r2SCAN gives a (112)-oriented tetragonal ZnCuPt2 surface (I4/mmm, No. 139) (ZnCuPt2-terminated, with ZnCuPt2 beneath) an outward relaxation of surface Pt atoms relative to the slab center of -0.06 angstrom, an outward relaxation of surface Zn atoms relative to the slab center of 0.03 angstrom and an outward relaxation of surface Cu atoms relative to the slab center of 0.01 angstrom.
r2SCAN predicts that a (10-11)-oriented hexagonal Al3RhCa2 surface (P6_3/mmc, No. 194) (terminated by a half layer of Rh, with 2 Al beneath) has an outward relaxation of surface Rh atoms relative to the slab center of -0.32 angstrom.
r2SCAN gives a (130)-oriented orthorhombic Y3Si5 surface (Fdd2, No. 43) (Si-terminated, with Y6Si8 beneath) an outward relaxation of surface Si atoms relative to the slab center of -0.06 angstrom.
r2SCAN gives a (010)-oriented monoclinic Rb2Ga2O7B2 surface (P2_1/c, No. 14) (O-terminated, with 2 O beneath) an outward relaxation of surface O atoms relative to the slab center of -0.19 angstrom.
r2SCAN predicts that a (10-12)-oriented trigonal SnCaTeO6 surface (P-31c, No. 163) (terminated by 2 O, with O beneath) has an outward relaxation of surface O atoms relative to the slab center of -0.04 angstrom.
r2SCAN predicts that a (210)-oriented cubic Ca3AsN surface (Pm-3m, No. 221) (terminated by a half layer of CaAs, with Ca2N beneath) has an outward relaxation of surface Ca atoms relative to the slab center of -0.42 angstrom and an outward relaxation of surface As atoms relative to the slab center of -0.42 angstrom.
r2SCAN predicts that a (110)-oriented orthorhombic Ca4PNSe surface (Cmcm, No. 63) (terminated by a half layer of Ca, with Ca beneath) has an outward relaxation of surface Ca atoms relative to the slab center of -0.41 angstrom.
r2SCAN gives the (001) surface of Ba2SrO3 (Immm) (ending in Ba over O) an outward relaxation of surface Ba atoms relative to the slab center of -0.05 angstrom.
r2SCAN predicts that a (111)-oriented C15 Pd2Ca surface (Fd-3m, No. 227) (terminated by a half layer of Pd, with Ca beneath) has an outward relaxation of surface Pd atoms relative to the slab center of -0.04 angstrom.
r²SCAN+rVV10 gives a (40-1)-oriented monoclinic SnTe2S6 surface (C2/m, No. 12) (S-terminated, with Te beneath) an outward relaxation of surface S atoms relative to the slab center of -0.01 angstrom.
r2SCAN gives the (0001) surface of YNi3Al9 (R32) (ending in half a plane of Al over 3 Al and 3 Ni) an outward relaxation of surface Al atoms relative to the slab center of -0.12 angstrom.
r2SCAN gives a (110)-oriented monoclinic PdMnSb4 surface (P2/m, No. 10) (terminated by 2 Sb, with MnPd beneath) an outward relaxation of surface Sb atoms relative to the slab center of -0.18 angstrom.
r2SCAN predicts that a (11-20)-oriented rhombohedral RuCa4O6 surface (R-3c, No. 167) (Ca2O2-terminated, with Ca beneath) has an outward relaxation of surface O atoms relative to the slab center of -0.09 angstrom and an outward relaxation of surface Ca atoms relative to the slab center of -0.27 angstrom.
r2SCAN predicts that a (201)-oriented monoclinic La2Te4O11 surface (C2/c, No. 15) (O-terminated, with Te beneath) has an outward relaxation of surface O atoms relative to the slab center of 0.05 angstrom.
r²SCAN+rVV10 gives the (001) surface of In2SbAs (I-42d) (ending in half a plane of In over SbAs) an outward relaxation of surface In atoms relative to the slab center of -1.30 angstrom.
r2SCAN predicts that the (100) surface of EuPdH3 (Pm-3m) (ending in half a plane of PdH2 over EuH) has an outward relaxation of surface Pd atoms relative to the slab center of -0.30 angstrom and an outward relaxation of surface H atoms relative to the slab center of -0.21 angstrom.
r2SCAN predicts that a (100)-oriented B2 ZnAu surface (terminated by a half layer of Zn, with Au beneath) has an outward relaxation of surface Zn atoms relative to the slab center of -0.37 angstrom.
r2SCAN gives a (110)-oriented cubic Ni3S4 surface (Fd-3m, No. 227) (terminated by a half layer of S, with a half layer of Ni, a half layer of S and Ni2S2 beneath) an outward relaxation of surface S atoms relative to the slab center of -0.14 angstrom.
r2SCAN gives a (010)-oriented orthorhombic Ti2Al5NaO12 surface (Pbam, No. 55) (terminated by a half layer of NaAl, with O beneath) an outward relaxation of surface Na atoms relative to the slab center of -0.28 angstrom and an outward relaxation of surface Al atoms relative to the slab center of -0.99 angstrom.
r²SCAN+rVV10 gives a (11-26)-oriented trigonal BiSiTe3 surface (P-31m, No. 162) (terminated by Te (out of BiSiTe3), with Si0.5Te1.5 (out of BiSiTe3), BiSi0.5Te1.5 (out of BiSiTe3), BiSiTe2 (out of BiSiTe3) and BiSiTe3 beneath) an outward relaxation of surface Te atoms relative to the slab center of -0.10 angstrom.
r2SCAN predicts that a (100)-oriented tetragonal NbPtMgO6 surface (P4_2nm, No. 102) (terminated by 3 O, with MgPtNb beneath) has an outward relaxation of surface O atoms relative to the slab center of 0.08 angstrom.
r²SCAN+rVV10 predicts that a (110)-oriented monoclinic Al2Sr3As4 surface (C2/c, No. 15) (AlAs-terminated, with Sr beneath) has an outward relaxation of surface Al atoms relative to the slab center of -0.45 angstrom and an outward relaxation of surface As atoms relative to the slab center of 0.19 angstrom.
r²SCAN+rVV10 predicts that a (001)-oriented orthorhombic Ba5Sb4 surface (Cmce, No. 64) (terminated by 2 Ba, with Sb beneath) has an outward relaxation of surface Ba atoms relative to the slab center of -0.24 angstrom.
r2SCAN gives a (001)-oriented tetragonal TiYSi surface (P4/nmm, No. 129) (Y-terminated, with Si beneath) an outward relaxation of surface Y atoms relative to the slab center of -0.08 angstrom.